Computed values

compound; symmetry; method; V_AFQMC [A^3/atom]; bulk modulus K calculated with AFQMC [GPa]
orthorhombic MgGeN2; No. 33; AFQMC on the volume (with the RPA's size correction and r2SCAN's curve); 11.82; 153